DFT results

formula; system; theory; nearest-neighbour Rh–Ge distance, charge state -1 [Å]; Rh displacement from the ideal lattice site, charge state -1 [Å]
zinc blende Ge0.5Si0.5; rhodium substituting for silicon (Rh_Si); r2SCAN meta-GGA; 2.32; 0.28